DFT results

At the r2SCAN level, a two-dimensional structure of Pt2SeSTe2 (remark: doubtful: the cell and its end members may not have kept one structure) shows an enthalpy of mixing from the two-dimensional end members PtSeTe and PtSTe of the same structure type of -2.034 meV/atom.